1. CaB2Se6 (Cmce): DFT (r2SCAN) r2SCAN gap without the coupling 1.63 eV
2. tetragonal YMg12 (I4/mmm): DFT (r2SCAN) unscreened plasma energy of free electrons 4.55 eV, least unscreened plasma energy over polarisations 4.05 eV, lowest plasmon 10.91 eV, plasmonic quality −ε1/ε2 at 633 nm 1.2, sunlight absorbed by an opaque piece 21 %, daylight through a 10 nm film 18 %
3. BaNi2N4 (Cmmm): DFT (r2SCAN) bulk modulus 89 GPa
4. monoclinic BaSrSb4 (Pm): r²SCAN+rVV10 calculated band gap with spin-orbit coupling 0.00 eV
5. FeSO4·2H2O (Pccn): r²SCAN+U density 2.80 g/cm³
6. monoclinic C2H10Cl4CuN2 (P21/c): r²SCAN+rVV10 shifted to the HSE06 gap onset of direct absorption at 1 per μm 2.95 eV, calculated onset above band gap 0.21 eV, onset of direct absorption at 10 per μm 3.01 eV, direct absorption at 589 nm 0.00 per μm, efficiency of an ideal solar cell 0.5 μm thick by direct absorption 5.3 %
7. Ba5IrSb2 (Pnma): r²SCAN+rVV10 field gradient Vzz (Sb) 5.64 ×10²¹ V/m², field gradient's asymmetry (Sb) 0.32, quadrupole coupling size (Sb) 74.0 MHz, highest NQR line (Sb) 21.8 MHz
8. La3NiPt (P21/m): DFT (r2SCAN) bulk modulus 42 GPa
9. orthorhombic MnFeB (Cmcm): DFT (r2SCAN) states at the Fermi level 0.44 per eV per atom
10. triclinic C8H6CrO4 (P-1): r²SCAN+rVV10 shifted to the HSE06 gap onset of direct absorption at 1 per μm 4.14 eV, calculated onset above band gap 0.01 eV, onset of direct absorption at 10 per μm 4.55 eV, direct absorption at 589 nm 0.00 per μm, efficiency of an ideal solar cell 0.5 μm thick by direct absorption 0.0 %
11. monoclinic Rb3VS3 (P21/c): r²SCAN+rVV10 energy above hull 0.0 meV/atom, cohesive energy 3.74 eV/atom, density 3.18 g/cm³
12. tetragonal TiNbSn4 (I4/mcm): DFT (r2SCAN) energy of formation -0.14 eV/atom